DFT results

compound; space group; system; theory; near-Fermi-level density of states (DOS, window half-width ≈ 0.4 eV) [states/eV per atom]
W5MoIr5Cu; Pm; neutral antisite Ir on the W sublattice (site 3 of 5), 24-site supercell; HSEsol; 0.463